DFT results

Within DFT (PBEsol), CuAgSb (F4̄3m) is found to have a c44 of 27.40 GPa, a Poisson's ratio νH in the Hill approximation of 0.374, a longitudinal wave speed cL in a polycrystal of 3.888 km/s, a shear sound speed (polycrystalline) of 1.746 km/s and a ΘD (elastic) of 217.6 K.